According to DFT-r2SCAN, rhombohedral Zn2Ca2BaSi2 [R-3m, #166] has an average interband dielectric loss factor ε″ over the 800–2500 nm band of 12.
According to DFT-r2SCAN, α-Sr2CuB2O6 has a bandgap pressure coefficient α_P of 1.5 meV/GPa, a calculated dE_g/d ln V of -0.11 eV, a calculated logarithmic volume derivative of the minimum direct bandgap of -1.58 eV, a d ln μ/d ln V of the magnetic moment μ of 0.04 and a bulk modulus −V(∂P/∂V) of 77.3 GPa.
At the DFT-r2SCAN level, MoIr7 [Fm-3m] shows a nearest-neighbour spacing d(Ir–Ir) of 2.73 angstrom and a shortest Mo–Ir distance of 2.73 angstrom.
At the r2SCAN+U level, Mn2TaO5 [Cmcm] shows a resistivity × MFP, worst axis of 84.8 ×10⁻¹⁶ Ω m² and a spin polarization of the current of 100 %.
According to DFT-r2SCAN, tetragonal ZnIr4La2As3 [P-4m2, #115] has an occupation n_5d per La atom of 2.3, a normalized first moment of the occupied La 5d projected density of states about E_F of -3.17 eV, an occupation n_4f per La atom of 0.2, a normalized first moment of the occupied La 4f projected density of states about E_F of -2.12 eV, an occupation n_5d per Ir atom of 8.0 and a normalized first moment of the occupied Ir 5d projected density of states about E_F of -3.20 eV.
According to DFT-r2SCAN, trigonal Al2LaCaSi2 [P-3m1, #164] has a DOS at E_F of 0.42 per eV per atom.
At the DFT-r2SCAN level, cubic ReZnRa2O6 [Fm-3m, #225] shows an occupation n_3d per Zn atom of 9.9, a normalized first moment of the occupied Zn 3d projected density of states about E_F of -7.14 eV, an occupation n_5d per Re atom of 4.1, a normalized first moment of the occupied Re 5d projected density of states about E_F of -6.09 eV, an occupation n_2p per O atom of 5.1 and a normalized first moment of the occupied O 2p projected density of states about E_F of -4.48 eV.
At the DFT-r2SCAN level, monoclinic Ga2Rh3Mg2 [C2/m, #12] shows a principal EFG component V_zz at the Mg site of 1.21 ×10²¹ V/m², a η of the EFG at Mg of 0.20, a Mg NQCC (absolute value) of 5.83 MHz, a highest nuclear quadrupole resonance frequency of magnesium of 1.73 MHz, a principal EFG component V_zz at the Ga site of -7.58 ×10²¹ V/m² and a η of the EFG at Ga of 0.36.